We ran DFT-r2SCAN on MgZnCdHgSe4 in I-4 and found that its electron effective mass is 0.12 m_e.